monoclinic hafnium oxide (No. 14), fluorine interstitial (F(i)), spin-polarized, total moment 2 μB at charge state +1 and 1 μB at charge state 0, not the lowest-energy structure but a metastable one at charge state +1 by HSE06 hybrid DFT (remark: the same atoms are lower as another defect; such values missed their lab check) → ħω_eff, charge state q = +1, along the +1/0 configuration coordinate 24 meV, Franck–Condon shift d_FC in charge state 0, from the geometry of charge state +1 1.23 eV, Huang–Rhys factor on the q = 0 potential energy surface, starting from the q = +1 structure 38, ħω_eff, charge state q = 0, along the +1/0 configuration coordinate 27 meV, emission FWHM at 0 K for electron capture in charge state +1 0.53 eV